formula & symmetry & theory & colour CIELAB (L*) & colour CIELAB (a*) & colour CIELAB (b*) & colour CIELAB (C*) \\
\hline
cubic Pd$_{3}$Ga$_{7}$ & Im-3m, #229 & r2SCAN meta-GGA & 84 & 2 & 0.00 & 2 \\
hexagonal CaRh$_{6}$SbAs$_{3}$ & P-6m2, #187 & r2SCAN meta-GGA & 77 & -3 & 2 & 4 \\
monoclinic Hf$_{3}$ZnN & C2/m, #12 & r2SCAN meta-GGA & 77 & -2 & 2 & 3 \\
tetragonal LaRu$_{4}$P$_{4}$ & P4/mmm, #123 & r2SCAN meta-GGA & 74 & -3 & 2 & 4 \\
tetragonal Sr$_{2}$Cu$_{6}$P$_{5}$ & I4/mmm, #139 & r2SCAN meta-GGA & 71 & -4 & 1 & 4 \\
tetragonal TiCuSi$_{2}$ & P4/nmm, #129 & r2SCAN meta-GGA & 77 & 3 & 2 & 4 \\
orthorhombic Sc$_{2}$PtZn$_{3}$ & Fmmm, #69 & r2SCAN meta-GGA & 77 & 6 & 5 & 8 \\
Cu2ScSe3 & C2/m & r2SCAN meta-GGA & 59 & -1 & -8 & 8 \\
orthorhombic Zr$_{3}$Bi$_{2}$Te & Cmcm, #63 & r2SCAN meta-GGA & 76 & 0.00 & 4 & 4 \\
orthorhombic BaSrPdSi$_{3}$ & Fmmm, #69 & r2SCAN meta-GGA & 64 & 3 & -1 & 3 \\
orthorhombic CsAuGa$_{2}$ & Cmcm, #63 & r2SCAN meta-GGA & 71 & 5 & 3 & 6 \\
hexagonal Hf$_{4}$C$_{2}$AsP & P-6m2, #187 & r2SCAN meta-GGA & 70 & 3 & 1 & 3 \\